| Crystal | Space group | Case | Theory | κl,avg (300 K, BTE, r2SCAN, mass of one element modified) [W/m·K] | r2SCAN Boltzmann-transport lattice thermal conductivity κl along the best-conducting direction at 300 K after mass substitution on one element [W/m·K] | Lattice thermal conductivity along the least conductive direction at 300 K (BTE, r2SCAN, one element's atomic mass modified) [W/m·K] | Lattice thermal conductivity anisotropy κ_max/κ_min at 300 K with one element's mass changed (BTE, r2SCAN) | κ_lat (avg., isotopically pure, 300 K, r2SCAN-BTE, mass of one element modified) [W/m·K] | Mean relative phonon linewidth at 300 K (BTE, r2SCAN, one element's mass changed) [%] |
|---|---|---|---|---|---|---|---|---|---|
| Cs₂Te₂Zn | #72 | temperature: 300, mass of: Cs, mass: 300.0 | Boltzmann equation in r²SCAN, with Cs's mass set to 300 | 0.67 | 1.17 | 0.33 | 3.54 | 0.68 | 4.30 |